Computed values

Formula, Space group, Case, Theory, Volume [Å³ per atom]
La3SnN2, I4/mmm, at 3 GPa, BEEF-vdW, 24.0